Calculated properties

- dehydrated surface of amorphous SiO2 bearing strained, exposed Si centers and 1.4 free OH groups per square nanometer, reaction O-H* + PH3 → O-PH2* + H2, cell footprint 1.45 nm², gas pressure set to 10 Pa: transition-state theory on HSE06-D3(BJ)//r2SCAN+rVV10 (remark: r2SCAN+rVV10 missed its lab check on sticking probabilities; one patch of a glass that a learned potential made; other bonds change too; the slab has a lower form; with estimated vibrations) log10(net TOF / s⁻¹) at 150 °C, without competing reactions -31.4, log10(net TOF / s⁻¹) at 250 °C, without competing reactions -25.3, log10(net TOF / s⁻¹) at 350 °C, without competing reactions -21.2, log10(net TOF / s⁻¹) at 450 °C, without competing reactions -18.3